Calculated properties

Within r2SCAN+rVV10, a C atom (bonded to 2 N, and to O of the surface) of intact adsorbed 1,3-dimethylimidazol-2-ylidene on Ru(0001)-p(2×2)-O (θ = 1/4, hcp sites) (0.99 nm⁻² coverage) (remark: a bond of the surface opens) is found to have a carbon–nitrogen bond length of 1.43 Å, a distance from adsorbate C to the bonded surface O atom of 1.25 Å and a z coordinate relative to the highest non-hydrogen atom of the slab without adsorbate of 0.8 Å. Within r2SCAN+rVV10, a C atom (bonded to N and 3 C) of gaseous tert-butylhydrazine (tBuNHNH2) (isolated gas-phase molecule) is found to have a carbon–nitrogen bond length of 1.48 Å, a smallest bond length d(C–C) of 1.52 Å and a maximum bond distance r_max(C–C) of 1.53 Å. A carbon dopant on a nitrogen site paired with a boron dopant on a silicon site in β-silicon nitride [P6_3/m] (C1-symmetric defect with net charge +2) was studied in PBEsol at r2SCAN's lattice, where its bond length r(C–N) in the defect centre equals 1.349 Å and its ⟨d(B–N)⟩ over 3 N neighbors of the defect B equals 1.483 Å. Within r2SCAN+rVV10, a C atom (in a molecule with no bond to the surface; bonded to N and 2 C) of intact adsorbed aniline on amorphous SiO2 with 4.1 Si-CH3 per nm² (coverage 0.69 per nm²) (remark: one small patch, and a learned potential made the glass) is found to have a carbon–nitrogen bond length of 1.38 Å, an interatomic distance between bonded C atoms of 1.40 Å and a z coordinate relative to the highest non-hydrogen atom of the slab without adsorbate of -1.6 Å. Interstitial C in wurtzite AlN [P63mc] (charge -2, Cs symmetry) was studied in HSE06 at r2SCAN's lattice, where its bond length r(C–N) in the defect centre equals 1.523 Å. A C atom (bonded to N and 3 C; one of 2 alike) of gaseous 1,4-di-tert-butyl-1,4-diazabutadiene (tBu-dad) (isolated gas-phase molecule) was studied in r2SCAN+rVV10, where its carbon–nitrogen bond length equals 1.46 Å and its interatomic distance between bonded C atoms equals 1.53 Å. Within r2SCAN+rVV10, a C atom (in C6H6N; bonded to N and 2 C) of the adsorbed product of the step OH* + aniline → NHPh* + H2O on OH-terminated MgO(111) with a bridging OH density of 13.1 nm⁻² (1.09 nm⁻² coverage) (remark: the product may have lower forms) is found to have a carbon–nitrogen bond length of 1.38 Å, an interatomic distance between bonded C atoms of 1.42 Å and a z coordinate relative to the highest non-hydrogen atom of the slab without adsorbate of 1.8 Å. Within r2SCAN+rVV10, a C atom (in C4H10N; bonded to N and 3 C) of reacted SiH2(NHtBu)2 (split into C4H12NSi (on Hf and O) and C4H10N (on Hf)) on bare monoclinic HfO2(-111) (coverage 0.76 per nm²) (remark: other products may be lower) is found to have a carbon–nitrogen bond length of 1.47 Å, an interatomic distance between bonded C atoms of 1.53 Å and a z coordinate relative to the highest non-hydrogen atom of the slab without adsorbate of 2.1 Å.